We ran GGA-PBEsol on the band of the Si-O stretch of O bonded to Hf and Si (mixed with the symmetric Hf-O stretch of O bonded to Hf and Si; motion of the slab's own bonds; the higher in wavenumber of 2 such; one mode per cell) at the reacting site after the step (O)2HfCl2* + H2O → (O)2HfCl(OH)* + HCl (earlier: HfCl4 binds at O-H and loses Cl as HCl, then the grafted group loses Cl as HCl to another O-H) on amorphous SiO₂ with 4.1 OH/nm² (slab model with a cell area of 1.5 nm²) (remark: one small patch, and a learned potential made the glass; the product may have lower forms) and found that its mean bond distance of the stretching bonds is 1.606 Å.